Computed values

amorphous InGaZnO4 (cooled at 3 K/ps), O atom (bonded to 2 Ga and 1 Zn; 3.17 Å from the defect) at an O vacancy (charge 0; the missing O was bonded to 1 In, 1 Ga and 2 Zn; nearest metals Ga at 1.7 Å, Zn at 1.7 Å, In at 2.6 Å, Zn at 2.8 Å and Ga at 3.7 Å)
functional: r2SCAN
remark: not checked against measurements; a learned potential made the glass; with the core hole its sign may differ
initial-state O 1s core-level binding energy shift relative to the O average in the defect-free film: 0.05 eV
initial-state oxygen 1s core-electron binding energy minus that of the same atom without the defect: -0.09 eV

β-SiC, Gd dopant on a Si site, charge -1, no free-carrier scattering, 1e20 defects/cm³
functional: HSE06 (partly with r2SCAN force constants) + T-matrix and Boltzmann transport
remark: the same calculation in r2SCAN missed its lab check on dopants that give free carriers; the defect's scattering is probably a little low; from a small supercell, whose images affect the defect strongly
suppression of the phonon thermal conductivity at room temperature: 68 %
additional thermal resistivity at room temperature: 4.0 m K/kW